Calculated properties

DFT-r2SCAN run on GaP [F-43m], Zn on Ga's site at the Ga core of the 30° Shockley partial, Burgers vector 1/6⟨112⟩, line along ⟨110⟩, glide plane (111), core structure: glide set, with its core atoms paired along the line, one defect per 15.4 Å of line finished: nearest-neighbour distance of Zn in the bulk, charge state -1 = 2.35 angstrom, Löwdin charge of Zn in the bulk, charge state -1 = 1.29 e
DFT-r2SCAN run on cubic aluminum arsenide [F-43m, no. 216], zinc on the aluminum sublattice at the Al-core 90° Shockley partial dislocation, Burgers vector 1/6⟨112⟩, line along ⟨110⟩, glide plane (111), core structure: glide set, with the double-period reconstruction, one defect per 16.1 Å of line finished: nearest-neighbour distance of Zn in the bulk, charge state -1 = 2.45 angstrom, Löwdin charge of Zn in the bulk, charge state -1 = 1.26 e